Calculated properties

Task: estimate the PBE0@PBE result for Sb₂S₃ (antimony sulfide) [C2/m] (+3% biaxial strain in the (001) plane).
Answer: computed band gap Eg 1.71 eV
Experimentally, unstrained Sb2S3 (Pnma) has a band gap of 1.7 eV (0 K).

Q: What does TASK give for 2H-zinc sulphide?
A: The computed band gap Eg is 4.00 eV.
Experimentally, it has a band gap of 3.91 eV (2H, 2 K, gap at Gamma).

Task: estimate the HSE06@PBE result for SnGe₂Si₃N₈ [Pm] (+2.4% biaxial strain in the (001) plane, other dimensions held).
Answer: computed band gap Eg 3.61 eV

Q: What does r2SCANh give for In4S3Se3 [R32] (-3.6% biaxial strain in the (10-10) plane, other dimensions held) (remark: doubtful: the step to a band edge, which was taken from another method's bands, may not hold here)?
A: The computed band gap Eg is 0.87 eV.

Task: estimate the HSE06@PBE result for PbCd5Se6 [P3m1] (-1.2% biaxial strain in the (0001) plane).
Answer: computed band gap Eg 1.45 eV

Task: estimate the DFT-PBE result for WMo₂ [P-3m1].
Answer: computed band gap Eg 0.00 eV

Task: estimate the PBE0@PBE result for ordered Mg₂Si₀.₅Ge₀.₅ [R-3m] (-0.8% biaxial strain in the (0001) plane).
Answer: computed band gap Eg 1.20 eV

Q: What does PBEsol0 give for RbGeBrI₂ [Cm]?
A: The computed band gap Eg is 1.91 eV.